First-principles data

[PBEsol] FePt4Ni3 [I4/mmm], (100) surface, 7.6 Å film: magnetization M = 0.78 Bohr magnetons per atom